DFT results

(001) VZr2Te4 surface (#12), 12.1 Å film by DFT-PBEsol -> E_surf 1.12 J m⁻²
(11-20) Y2PTe surface (#166), 4.1 Å film by DFT (r2SCAN) -> E_surf 1.03 J m⁻²
(11-20) VInSe2 surface (#187), 4.9 Å film by DFT (LDA) (remark: doubtful: it includes the strain energy of another functional's geometry) -> E_surf 0.99 J m⁻²
(110) NiPt2Mg8 surface (#12), 8.5 Å film by SOGGA (remark: doubtful: it includes the strain energy of another functional's geometry) -> E_surf 1.13 J m⁻²
(100) FrAsSe3 surface (#4), 19.8 Å film by DFT-PBEsol -> E_surf 0.28 J m⁻²
(100) Zn2Pd5Mg surface (#139), 8.2 Å film by PET-OMAD-S (machine-learned potential) -> E_surf 1.52 J m⁻²
(110) CuNi4Pt5 surface (#123), 3.8 Å film by EAM (force field) -> E_surf 2.57 J m⁻²
(100) TiHfB4 surface (#119), 8.0 Å film by DFT (LDA) (remark: doubtful: it includes the strain energy of another functional's geometry) -> E_surf 4.11 J m⁻²
Sc2Zr2O7 (C2/m), (110) surface, 10.6 Å film by r²SCAN+rVV10 (remark: doubtful: it includes the strain energy of another functional's geometry) -> E_surf 1.03 J m⁻²
(001) NbTi4CN4 surface (#139), 10.6 Å film by PET-OMAD-S (machine-learned potential) -> E_surf 1.46 J m⁻²
SrMg2As2 (P-3m1), (10-11) surface, 16.9 Å film by hybrid DFT (HSE06) -> E_surf 0.52 J m⁻²
(11-20) TiHf3As4 surface (#156), 9.3 Å film by DFT-PBEsol -> E_surf 1.67 J m⁻²
(010) Al2InN3 surface (#9), 9.7 Å film by DFT-PBEsol -> E_surf 1.98 J m⁻²
(110) PdSc2Mg2 surface (#139), 4.6 Å film by SevenNet-l3i5 (machine-learned potential) -> E_surf 0.70 J m⁻²
(100) InPd7Sb2 surface (#139), 6.0 Å film by PET-MAD-S 1.6 (machine-learned potential) -> E_surf 1.21 J m⁻²
(10-10) SnPb2S2Te surface (#164), 3.7 Å film by SCAN+rVV10 (remark: doubtful: it includes the strain energy of another functional's geometry) -> E_surf 0.54 J m⁻²
(110) InAu4Sc5 surface (#123), 9.5 Å film by DFT (r2SCAN) -> E_surf 1.17 J m⁻²
(10-10) NiAs-type NbS surface (#194), 14.1 Å film by DFT (LDA) (remark: doubtful: it includes the strain energy of another functional's geometry) -> E_surf 1.22 J m⁻²
In3Al2P3Sb2 (R3m), (11-20) surface, 4.2 Å film by AM05 (remark: doubtful: it includes the strain energy of another functional's geometry) -> E_surf 0.44 J m⁻²
CaRhCoP2 (I-4m2), (100) surface, 3.9 Å film by PET-OMat-S (machine-learned potential) -> E_surf 1.13 J m⁻²
(100) Zn2Cd3S2Te3 surface (#44), 4.3 Å film by r²SCAN+rVV10 (remark: doubtful: it includes the strain energy of another functional's geometry) -> E_surf 0.38 J m⁻²
(100) AgBaSi surface (#71), 8.9 Å film by BLYP (remark: doubtful: it includes the strain energy of another functional's geometry) -> E_surf 0.57 J m⁻²
(101) SnBa4P surface (#123), 18.2 Å film by HISS+SOC (remark: doubtful: it includes the strain energy of another functional's geometry) -> E_surf 0.34 J m⁻²
(10-10) Sn3Pt2Sc3 surface (#189), 6.4 Å film by DFT-PBEsol -> E_surf 1.54 J m⁻²
(100) GaPd2MgSr surface (#119), 4.2 Å film by DFT (r2SCAN) -> E_surf 0.89 J m⁻²
(11-20) ScKO2 surface (#194), 4.8 Å film by SG4 (remark: doubtful: it includes the strain energy of another functional's geometry) -> E_surf 1.09 J m⁻²
(110) GaCuRhTa surface (#216), 8.6 Å film by DFT (r2SCAN) -> E_surf 1.97 J m⁻²
Ca5Au4Ge (P4/mmm), (110) surface, 7.5 Å film by DFT-PBEsol -> E_surf 0.72 J m⁻²
(100) TlRbCsSb surface (#44), 6.9 Å film by HISS (remark: doubtful: it includes the strain energy of another functional's geometry) -> E_surf 0.28 J m⁻²
(010) AlMnB surface (#12), 5.8 Å film by PET-OMat-S (machine-learned potential) -> E_surf 2.11 J m⁻²
(100) NbTa2 surface (#139), 6.6 Å film by r²SCAN+SOC (remark: doubtful: it includes the strain energy of another functional's geometry) -> E_surf 2.83 J m⁻²
(0001) W3Nb4 surface (#166), 6.5 Å film by WC (remark: doubtful: it includes the strain energy of another functional's geometry) -> E_surf 3.78 J m⁻²